{"compound": "N-on-O substitution in a metal-insulator-metal stack (monoclinic HfO2(010), W(110) electrodes, 5.6 added O/nm²)", "system": "9.0 Å from the electrode's outer plane at interface 1, in the monoclinic HfO2, at a site bonded to 3 Hf, 9.4×10¹³ per cm²", "method": "LAK", "remark": "one site in one model; the defect moves or rebonds away from this site; includes a wider rearrangement of the stack; not checked against measurements", "defect formation energy at the electrode Fermi level, referenced to N2 and O2 molecules [eV]": 3.80}
{"compound": "oxygen vacancy in TaN(001)/a-HfO2/TaN(001) stack with 4.8 extra O atoms per nm²", "system": "2.0 Å from the electrode's outer plane at interface 1, at a site bonded to 2 Hf + 1 Ta, 8.0×10¹³ per cm²", "method": "LAK", "remark": "one site in one model; includes another atom's leaving its site; only metastable here; not checked against measurements", "E_f(E_F,electrode) relative to molecular O2 [eV]": 4.35, "ΔE_scav for O from this site into a N vacancy already present in the electrode (< 0 favourable) [eV]": 2.71, "energy to move O from this site to the nearer interface (negative if favorable) [eV]": 0.97}
{"compound": "nitrogen vacancy in a stack of a-Al2O3 between two TaN(001) electrodes", "system": "4.4 Å inside the electrode from interface 1, at a site bonded to 6 Ta, 8.0×10¹³ per cm²", "method": "DFT (r2SCAN)", "remark": "one site in one model; includes a wider rearrangement of the stack; not checked against measurements", "E_f(E_F,electrode) relative to molecular N2 [eV]": 0.53}
{"compound": "O on N's site in a stack of orthorhombic Hf0.5Zr0.5O2 between TiN(111) electrodes with 5.6 more O per nm²", "system": "3.5 Å inside the electrode from interface 1, at a site bonded to 6 Ti, 6.3×10¹³ per cm²", "method": "hybrid DFT (HSE06)", "remark": "one site in one model; run without spin; not checked against measurements", "defect formation energy at the electrode Fermi level, referenced to O2 and N2 molecules [eV]": -1.79}
{"compound": "an O vacancy in a stack of amorphous Al2O3 between W(110) electrodes with 6.2 more O per nm²", "system": "3.8 Å from the electrode's outer plane at interface 1, in the amorphous Al2O3, at a site bonded to 3 Al, 8.8×10¹³ per cm²", "method": "DFT (r2SCAN)", "remark": "one site in one model; only metastable here; includes a wider rearrangement of the stack; not checked against measurements", "E_f(E_F,electrode) relative to molecular O2 [eV]": 6.78, "reaction energy for O scavenging from this site by the electrode, interstitial incorporation in its interior (negative = exothermic) [eV]": 7.15, "energy to move O from this site to the nearer interface (negative if favorable) [eV]": 2.37}
{"compound": "an O vacancy in a stack of amorphous Al2O3 between Mo(110) electrodes", "system": "7.3 Å from the electrode's outer plane at interface 2, in the amorphous Al2O3, at a site bonded to 3 Al, 8.9×10¹³ per cm²", "method": "hybrid DFT (HSE06)", "remark": "one site in one model; not checked against measurements", "E_f(E_F,electrode) relative to molecular O2 [eV]": 5.87, "reaction energy for O scavenging from this site by the electrode, interstitial incorporation in its interior (negative = exothermic) [eV]": 5.46, "energy to move O from this site to the nearer interface (negative if favorable) [eV]": 2.14}
{"compound": "an O vacancy in a stack of amorphous HfO2 between TiN(001) electrodes with 5.2 more O per nm²", "system": "2.1 Å from the electrode's outer plane at interface 2, at a site bonded to 2 Hf + 1 Ti, 8.6×10¹³ per cm²", "method": "LAK", "remark": "one site in one model; includes another atom's leaving its site; includes a wider rearrangement of the stack; not checked against measurements", "E_f(E_F,electrode) relative to molecular O2 [eV]": 4.89, "ΔE for O scavenging from this site into an inner N site of the electrode, displaced N towards or into the interface (negative if favourable) [eV]": 5.51, "energy to move O from this site to the nearer interface (negative if favorable) [eV]": 3.27}
{"compound": "oxygen vacancy in TiN(001)/a-ZrO2/TiN(001) stack with 5.2 extra O atoms per nm²", "system": "6.0 Å from the electrode's outer plane at interface 1, in the amorphous ZrO2, at a site bonded to 3 Zr, 8.6×10¹³ per cm²", "method": "hybrid DFT (HSE06)", "remark": "one site in one model; the defect moves or rebonds away from this site; includes another atom's leaving its site; includes a wider rearrangement of the stack; a lone defect's would differ; not checked against measurements", "E_f(E_F,electrode) relative to molecular O2 [eV]": 3.73, "ΔE for O scavenging from this site into an inner N site of the electrode, displaced N towards or into the interface (negative if favourable) [eV]": 3.56, "ΔE_scav for O from this site into a N vacancy already present in the electrode (< 0 favourable) [eV]": -0.61, "energy to move O from this site to the nearer interface (negative if favorable) [eV]": 2.60}
{"compound": "interstitial H in a stack of amorphous HfO2 and amorphous SiO2 between TiN(001) electrodes with 1.7 more O per nm²", "system": "2.3 Å from the electrode's outer plane at interface 2 (with the amorphous SiO2), 8.6×10¹³ per cm²", "method": "hybrid DFT (HSE06)", "remark": "one site in one model; not checked against measurements", "E_f(E_F,electrode) relative to molecular H2 [eV]": 0.10}
{"compound": "N interstitial in an Ru(0001)/amorphous Al2O3/Ru(0001) stack", "system": "1.1 Å from the electrode's outer plane at interface 1, 10.5×10¹³ per cm²", "method": "DFT (PBEsol)", "remark": "one site in one model; not checked against measurements", "E_f(E_F,electrode) relative to molecular N2 [eV]": -1.23}
{"compound": "interstitial O in a stack of amorphous SiO2 between Mo(110) electrodes with 1.8 more O per nm²", "system": "3.3 Å inside the electrode from interface 1, 8.9×10¹³ per cm²", "method": "LAK", "remark": "one site in one model; includes a wider rearrangement of the stack; not checked against measurements", "E_f(E_F,electrode) relative to molecular O2 [eV]": -1.02}
{"compound": "extra O atom at an interstitial site in a stack of monoclinic HfO2(010) between Pt(111) electrodes", "system": "1.9 Å from the electrode's outer plane at interface 1, 9.4×10¹³ per cm²", "method": "LAK", "remark": "one site in one model; run without spin; not checked against measurements", "E_f(E_F,electrode) relative to molecular O2 [eV]": -2.29}
{"compound": "interstitial O in a stack of monoclinic HfO2(010) between Mo(110) electrodes with 5.6 more O per nm²", "system": "3.8 Å from the electrode's outer plane at interface 1, in the monoclinic HfO2, 9.4×10¹³ per cm²", "method": "DFT (r2SCAN)", "remark": "one site in one model; the defect moves or rebonds away from this site; only one void was searched; not checked against measurements", "E_f(E_F,electrode) relative to molecular O2 [eV]": -3.90}
{"compound": "La on Si's site in a stack of amorphous SiO2 between W(110) electrodes with 1.8 more O per nm²", "system": "3.0 Å from the electrode's outer plane at interface 1, at a site bonded to 4 O, 8.8×10¹³ per cm²", "method": "LAK", "remark": "one site in one model; the defect moves or rebonds away from this site; includes another atom's leaving its site; not checked against measurements", "formation energy at the electrode's Fermi level (against double hcp La and Si) [eV]": -3.07}
{"compound": "Al at Hf's lattice site in an m-HfO2(001) stack between TaC(001) electrodes", "system": "2.2 Å from the electrode's outer plane at interface 1, at a site bonded to 1 C + 5 O, 7.5×10¹³ per cm²", "method": "DFT (PBEsol)", "remark": "one site in one model; not checked against measurements", "formation energy at the electrode's Fermi level, against fcc Al and hcp Hf [eV]": 1.52}
{"compound": "oxygen vacancy in TaN(001)/a-SiO2/TaN(001) stack with 4.0 extra O atoms per nm²", "system": "5.9 Å from the electrode's outer plane at interface 1, in the amorphous SiO2, at a site bonded to 2 Si, 8.0×10¹³ per cm²", "method": "LAK", "remark": "one site in one model; not checked against measurements", "E_f(E_F,electrode) relative to molecular O2 [eV]": 5.68, "energy to move O from this site to the nearer interface (negative if favorable) [eV]": 1.80}